DFT results

LAK on r²SCAN geometries gives an O atom (neighbours Ga at 1.86 Å (which has 4 O), Ga at 1.92 Å (4 O), Ga at 1.99 Å (5 O); 2.9 Å from the defect) at an O vacancy (charge +1; the missing O was bonded to 3 Ga; nearest metals Ga at 1.7 Å, Ga at 2.0 Å, Ga at 2.3 Å, Ga at 3.3 Å and Ga at 3.3 Å) in a-Ga₂O₃ (remark: not checked against measurements; a learned potential made the glass; this form is never the stable one in HSE06) a ¹⁷O isotropic hyperfine coupling constant of -66.8 MHz, a ¹⁷O HFC tensor principal value of least magnitude of -57.2 MHz, an oxygen-17 principal hyperfine parameter A of intermediate magnitude of -57.5 MHz and a principal ¹⁷O HFCC (largest in magnitude) of -85.7 MHz.
DFT-r2SCAN gives silicon nitride [P6₃/m] (beta-Si₃N₄ lattice, stretched by the same strain along two orthogonal axes in (101̄0), thickness free to change) a lowest phonon frequency at 13% biaxial strain (small-supercell wavevectors, translational modes excluded, negative if imaginary) of 4.60 THz.